Simulation summary

| formula | system | method | nearest-neighbor Ca-O distance (charge state 0) [Å] | off-centre displacement of the Ca atom at charge 0 [Å] | nearest-neighbor Ca-O distance (charge state -2) [Å] | off-centre displacement of the Ca atom at charge -2 [Å] |
|---|---|---|---|---|---|---|
| zircon-type ZrSiO4 | Ca-for-Zr substitution (CaZr) | DFT-HSE06 | 2.17 | 0.21 | 2.25 | 0.00 |